{"compound": "Se-doped Cu(111)/bcc Ta(110) coincidence interface", "system": "0.78 nm² of interface per solute atom, supercell with 14:10 surface cells, rotation angle 10.2°, in-plane strains in Ta of 3.1% and -2.7%", "method": "DFT-r2SCAN", "remark": "this method missed its lab check; an idealized interface, with no sites tried inside the Ta; the conductor would break within itself first", "Δ(2γ_int) per solute atom in the Rice-Wang model, solute on the Ta fracture surface (negative = embrittling) [eV]": -3.48, "work of separation with solute minus that without, per area (solute on the Ta side of the fracture) [J/m²]": -0.72}
{"compound": "InP", "system": "Cd_{In}–Cd_{In} pair, charge -1, spin 1/2, about C2v symmetry, nucleus: In with 4 P at 2.54 to 2.57 Å, 4.88 Å from the atom with the most spin, mean of 4 alike", "method": "PBEsol on HSE06 geometries", "remark": "probably depends on the cell's size; the isotropic part lacks core polarization", "¹¹⁵In isotropic hyperfine constant [MHz]": -19.8, "anisotropic ¹¹⁵In hyperfine interaction constant b (A∥ = a + 2b) [MHz]": -0.62}
{"compound": "a single Au adatom on monolayer MoTe2", "method": "transition-state theory on PBEsol with r2SCAN+rVV10's prefactor", "remark": "the same calculation in r2SCAN+rVV10 missed its lab check on barriers; only a scale, as the barrier is under 3 kT", "hopping rate per path in the easiest direction at 400 °C [s⁻¹]": 1.1e+11}
{"compound": "clean (110) surface of molybdenum", "system": "C atom (in C2H6Al; bonded to 3 H and Al, and to Mo of the surface) of the adsorbed product of the step AlHMe2 → AlMe2* + H*, 0.89 nm⁻² coverage", "method": "r2SCAN ΔSCF on r2SCAN+rVV10 geometries", "remark": "not checked against measurements; the product may have lower forms", "core-level C 1s binding-energy shift (relative to C bonded to 3 H and Al in gaseous AlHMe2, after adding the adsorbate-free surface's work function) [eV]": -1.66, "initial-state part of the C 1s shift (relative to C bonded to 3 H and Al in gaseous AlHMe2, after adding the adsorbate-free surface's work function) [eV]": 1.52, "final-state (screening) part of the C 1s shift (relative to C bonded to 3 H and Al in gaseous AlHMe2, after adding the adsorbate-free surface's work function) [eV]": -3.18}
{"compound": "a single Al adatom on monolayer WS2 under 3% of biaxial tension", "method": "rev-vdW-DF2", "remark": "the same calculation in r2SCAN+rVV10 missed its lab check on barriers", "surface migration energy by the hopping mechanism, easiest direction [eV]": 0.246}
{"compound": "amorphous In-Zn oxide (In:Zn = 5:1)", "system": "In atom (bonded to 6 O at 2.08 to 2.33 Å), defect-free, quenched sample 4", "method": "r2SCAN with semicore states", "remark": "such values missed their lab check, which had only other elements; a learned potential made the glass; the sign means little, as η is near 1", "nuclear quadrupole interaction constant C_Q(¹¹⁵In) [MHz]": 249}
{"compound": "amorphous InGaZnO_x (In/Ga/Zn molar ratio 10/1/1)", "system": "O atom (of a hydroxyl; neighbours In at 2.14 Å (which has 5 O), In at 2.17 Å (6 O); H at 0.966 Å; 0.97 Å from the defect) at interstitial H (charge +1; as a hydroxyl; nearest metals In at 2.8 Å, Zn at 2.8 Å, In at 2.9 Å, Ga at 3.4 Å and In at 3.7 Å)", "method": "DFT-r2SCAN", "remark": "such values missed their lab check; a learned potential made the glass; includes a lasting rearrangement of the glass; the sign means little, as η is near 1", "NQCC C_Q for ¹⁷O [MHz]": -7.00, "EFG tensor asymmetry": 0.91}
{"compound": "CoAl", "space_group": "Pm-3m", "system": "under a constant hydrostatic pressure of 8 GPa, in shear on (110) along [001], other stresses relaxed, stress and strain counted from the hydrostatic state", "method": "DFT-r2SCAN", "remark": "run without spin, though a magnetic state lies lower at the highest stress", "ΔV/V_0 at shear strain γ = 21% [%]": 2.8, "ΔV/V_0 at shear strain γ = 24.5% [%]": 3.7, "ΔV/V_0 at shear strain γ = 28% [%]": 4.6, "ΔV/V_0 at shear strain γ = 31.5% [%]": 5.6, "ΔV/V_0 at shear strain γ = 35% [%]": 6.5}
{"compound": "TaSi2", "space_group": "P6_222", "system": "In diffusing by the vacancy mechanism, replacing silicon, with a silicon-site vacancy as its partner", "method": "DFT-r2SCAN", "remark": "this method missed its lab check", "activation energy of diffusion at a fixed vacancy concentration [eV]": 0.77}
{"compound": "GaN", "system": "Mo_{i} defect, charge +2, spin 1, about Cs symmetry, nucleus: Ga with 3 N at 1.81 to 2.07 Å, 1 Mo at 2.31 Å and 1 Ga at 2.73 Å, 2.31 Å from the atom with the most spin", "method": "r2SCAN on HSE06 geometries", "remark": "the isotropic part lacks core polarization; in a test radical the isotropic part was over 25% off the all-electron value", "isotropic hyperfine parameter a(⁶⁹Ga) [MHz]": -148, "b(⁶⁹Ga) (axial hf term, A∥ = a + 2b) [MHz]": -2.56}
{"compound": "ZrCl4 adsorbed on α-quartz SiO2(0001) with 9.7 F per nm²", "system": "coverage 0.70 per nm², intact", "method": "r2SCAN+rVV10", "remark": "not checked against measurements", "adsorption energy, negative when adsorption is favourable [eV]": -0.49}
{"compound": "amorphous InZnO_x (In/Zn = 1/1)", "system": "O atom (bonded to 2 In and 2 Zn; 3.41 Å from the defect) at an O vacancy holding one H (charge +1; as H on metal; the missing O was bonded to 1 In and 2 Zn; nearest metals Zn at 1.7 Å, Zn at 1.9 Å, In at 2.2 Å, Zn at 3.3 Å and Zn at 3.5 Å)", "method": "HSE06 on r2SCAN geometries", "remark": "such values missed their lab check; a learned potential made the glass", "NQCC C_Q for ¹⁷O [MHz]": 2.40}